thermal ALD of Ru on Ru(0001) from Ru(tmm)(CO)3, then O2, doses: 10 Pa for 2 s then 100 Pa for 10 s, with 5 s purges, tmm: trimethylenemethane by a mean-field microkinetic model on r2SCAN+rVV10//rev-vdW-DF2 (worse than guessing on published processes) (remark: this model missed its lab check; the model has no sink for the precursor's carbon, so any that stays limits growth; no growth of Ru, with solid C favoured; that may be false, as this functional puts deposition too far uphill) -> net Ru deposition per ALD cycle at 100 °C 0.00 atoms/nm²